First-principles data

transition-state theory on rev-vdW-DF2//r2SCAN+rVV10 predicts that the reaction MoOCl4 → MoOCl3* + Cl* on W(110), with half a layer of O in threefold hollows (2×1) (1.13 nm² cell, gas at 10 Pa) (remark: this method missed its lab check on sticking probabilities; a structure isn't fully relaxed; includes a rearrangement of the surface; with estimated vibrations) has an activation energy for reaction out of the adsorbed state from the Arrhenius equation at 250 °C of 0.07 eV and a decadic logarithm of the rate coefficient in s⁻¹ for reaction out of the adsorbed state at 250 °C of 12.3.

transition-state theory on optB88-vdW//r2SCAN+rVV10 gives the reaction Ru(chd)(CO)3 → Ru(CO)3* + chd* (Ru(chd)(CO)3 = tricarbonyl(1,3-cyclohexadiene)ruthenium) at a full inhibitor layer of aniline (bound by aniline → C6H6N* + ½ H2; 5.4 per nm²) on bare Cu(111) (1.48 nm² cell, gas at 10 Pa) (remark: not checked against measurements; a surface atom is drawn up, over an unknown barrier; from a constrained structure, not a true saddle; with estimated vibrations) an activation energy for reaction out of the adsorbed state from the Arrhenius equation at 250 °C of 3.03 eV, a decadic logarithm of the rate coefficient in s⁻¹ for reaction out of the adsorbed state at 250 °C of -15.1 and a log10 of the reactive sticking coefficient at 250 °C of -28.6.

transition-state theory on optB88-vdW//r2SCAN+rVV10 predicts that the reaction MoCl5 → MoCl4* + Cl* at a full inhibitor layer of pyridine (bound by pyridine → C5H4N* + ½ H2; 4.5 per nm²) on clean TiN(100) (cell footprint 1.78 nm², gas pressure set to 10 Pa) (remark: not checked against measurements; each molecule is taken to wait as the bound ion; from a constrained structure, not a true saddle; its electronic state is in doubt; the adsorbed precursor is ionized, so this holds only at about one per cell; the top may be a constrained point on the way into the layer; with estimated vibrations) has an activation energy for reaction out of the adsorbed state from the Arrhenius equation at 400 °C of 0.58 eV.

transition-state theory on optB88-vdW//r2SCAN+rVV10 gives the reaction O-H* + Y(MeCp)3 → O-Y(MeCp)2* + MeCpH (Y(MeCp)3 = tris(methylcyclopentadienyl)yttrium) on amorphous HfO₂ surface bearing 6.7 OH groups per nm² (cell footprint 1.19 nm², gas pressure set to 10 Pa) (remark: r2SCAN+rVV10 missed its lab check on sticking probabilities; a lower path may exist; crowded by its periodic images; one patch of a glass that a learned potential made) an activation energy for reaction out of the adsorbed state from the Arrhenius equation at 250 °C of 0.35 eV and a decadic logarithm of the rate coefficient in s⁻¹ for reaction out of the adsorbed state at 250 °C of 9.2.

transition-state theory on r2SCAN+rVV10 predicts that the reaction Hf(NMe2)4 → C8H23HfN4* + H* (by C-H scission; Hf(NMe2)4 = tetrakis(dimethylamido)hafnium) at a full inhibitor layer of (dimethylamino)trimethylsilane (bound by SiMe3(NMe2) → SiC5H14N* + ½ H2; 2.2 per nm²), less one molecule per cell, on bare Ru(10-10) (0.92 nm² cell, gas at 10 Pa) (remark: not checked against measurements; crowded by its periodic images; its electronic state is in doubt; r2SCAN+rVV10's magnetism here may be an artefact; with estimated vibrations) has an activation energy for reaction out of the adsorbed state from the Arrhenius equation at 250 °C of 0.29 eV, a log10(ν / s⁻¹) of the reaction out of the adsorbed state at 250 °C of 8.4 and a decadic logarithm of the rate coefficient in s⁻¹ for reaction out of the adsorbed state at 250 °C of 5.6.

transition-state theory on optB88-vdW//r2SCAN+rVV10 predicts that the reaction N-H* + MoOCl4 → N-MoOCl3* + HCl on low-cristobalite SiO₂(101) carrying 4.9 surface-bound NH₂ species per nm² (cell footprint 1.63 nm², gas pressure set to 10 Pa) (remark: r2SCAN+rVV10 missed its lab check on sticking probabilities; the slab has a lower form; the surface is metastable, as it has a lower form) has an activation energy for reaction out of the adsorbed state from the Arrhenius equation at 250 °C of 0.72 eV, a decadic logarithm of the rate coefficient in s⁻¹ for reaction out of the adsorbed state at 250 °C of 5.2 and a log10 of the reactive sticking coefficient at 250 °C of -0.9.

transition-state theory on optB88-vdW//r2SCAN+rVV10 predicts that the reaction EtOH → OEt* + H* (by O-H scission, with the H going to the surface's N; EtOH = ethanol) on bare TaN(100) (cubic, distorted) (cell footprint 1.54 nm², gas pressure set to 10 Pa) (remark: r2SCAN+rVV10 missed its lab check on sticking probabilities; a structure isn't fully relaxed; its electronic state is in doubt; the ideal slab's distortion is peculiar to this cell) has an activation energy for reaction out of the adsorbed state from the Arrhenius equation at 250 °C of 0.17 eV, a decadic logarithm of the rate coefficient in s⁻¹ for reaction out of the adsorbed state at 250 °C of 11.1, a log10 of the back-reaction rate constant in s⁻¹ at 250 °C of 5.5 and a log10 of the gross forward rate per site in s⁻¹ at 250 °C, not corrected for the reverse reaction of 4.5.

transition-state theory on rev-vdW-DF2//r2SCAN+rVV10 gives the reaction [C4H9O3P]H* + HfCl4 → [C4H9O3P]HfCl3* + HCl at a full inhibitor layer of butylphosphonic acid (bound by BuPO3H2 → PC4H10O3* + H*; 2.8 per nm²) on native oxide of Co metal (wurtzite CoO(0001) model, 5.7 bridging OH groups per nm²) (cell footprint 1.40 nm², gas pressure set to 10 Pa) (remark: not checked against measurements; from a constrained structure, not a true saddle; the rate leaves out the wait in a deeper state, so may be far too fast; the top is only an upper limit; the top may be a constrained point on the way into the layer; this method nearly closes the oxide's gap; with estimated vibrations) an activation energy for reaction out of the adsorbed state from the Arrhenius equation at 250 °C of 0.84 eV and a log10 of the reactive sticking coefficient at 250 °C of -0.7.

transition-state theory on HSE06-D3(BJ)//r2SCAN+rVV10 gives the reaction N-H* + Si(NCO)4 → N-Si(NCO)3* + HNCO on a-Si₃N₄ surface bearing 4.3 NH₂ groups and 4.3 NH groups per nm² (cell footprint 1.16 nm², gas pressure set to 10 Pa) (remark: r2SCAN+rVV10 missed its lab check on sticking probabilities; its edge-sharing tetrahedra may be unusually reactive; one patch of a glass that a learned potential made; the slab has a lower form) an activation energy for reaction out of the adsorbed state from the Arrhenius equation at 250 °C of 0.41 eV, a decadic logarithm of the rate coefficient in s⁻¹ for reaction out of the adsorbed state at 250 °C of 7.2, a log10 of the back-reaction rate constant in s⁻¹ at 250 °C of 2.4 and a log10 of the reactive sticking coefficient at 250 °C of -2.8.

transition-state theory on r2SCAN+rVV10 gives the reaction O-H* + InCp → O-In* + CpH (InCp = (cyclopentadienyl)indium) at a full inhibitor layer of aniline (bound by aniline + OH* → C6H6N* + H2O; 4.5 per nm²), less one molecule per cell, on amorphous Al2O3 with 7.2 OH per nm² (1.11 nm² cell, gas at 10 Pa) (remark: not checked against measurements; one patch of a glass that a learned potential made; the slab has a lower form; with estimated vibrations) an activation energy for reaction out of the adsorbed state from the Arrhenius equation at 250 °C of 0.89 eV, a log10(ν / s⁻¹) of the reaction out of the adsorbed state at 250 °C of 12.3, a decadic logarithm of the rate coefficient in s⁻¹ for reaction out of the adsorbed state at 250 °C of 3.8, a log10 of the back-reaction rate constant in s⁻¹ at 250 °C of 0.8 and a log10 of the reactive sticking coefficient at 250 °C of -9.1.